Within HSE06, C on O's site next to Zr on In's site in bixbyite In2O3 (Ia-3) (remark: shallow levels aren't counted) is found to have a most negative stable charge state of 0 e. Ti on W's site in Ti3W(PO4)6 (R3) was studied in r2SCAN with HSE06 band edges, where its no-phonon line energy for electron trapping by the defect in charge state -1 equals 2.55 eV, its structural relaxation energy after a defect of charge -1 captures an electron equals 1.23 eV, its mean phonon energy ħω for electron capture at q = -1 equals 79 meV, its S (Huang–Rhys, lower bound) for e⁻ capture at q = -1 equals 15.5, its classical barrier for nonradiative electron capture in the -1 charge state equals 0.35 eV and its emission maximum assuming radiative electron capture by a center of charge -1 equals 1.32 eV. Within HSE06, Co$_{\mathrm{i}}$ in wurtzite AlN (P6$_3$mc) is found to have an E(0/-) - E$_{VBM}$ of 4.91 eV and an E$_{CBM}$ - E(0/-) of 0.69 eV. Within HSE06, the (331) face of BiAuCaSr (F$\bar{4}$3m) (top layer a half layer of Au, then Sr, from the bulk band edges) is found to have an E$_{vac}$ − E$_{CBM}$ of 2.58 eV. Within r2SCAN+rVV10, the (111) surface of rock-salt SnTe (Fm-3m) (ending in half a plane of Te over Sn) is found to have a half the trace of the surface stress tensor (tensile positive) of 0.6 N/m. A dilute W solute in NbMn2 (P63/mmc) was studied in r2SCAN (remark: it replaces Mn), where its ΔH$_{sol}$ at saturation equals 0.36 eV, its volume difference relative to the pure host equals 2.0 Å³ per solute atom and its impurity moment μ$_{imp}$ equals 0.5 Bohr magnetons. H$_{\mathrm{i}}$ in kesterite ZnCu$_2$GeTe$_4$ was studied in r2SCAN+rVV10 with HSE06 band edges, where its E(+/-) - E$_{VBM}$ equals 0.32 eV and its E$_{CBM}$ - E(+/-) equals 0.23 eV. Within HSE06, Mg$_{\mathrm{Li}}$ in TaLi$_7$O$_6$ (R3) (at (0, 0, 0), Wyckoff 3a) (remark: further charges may be stable) is found to have an E(+/0) - E$_{VBM}$ of 5.37 eV and an E$_{CBM}$ - E(+/0) of 0.73 eV.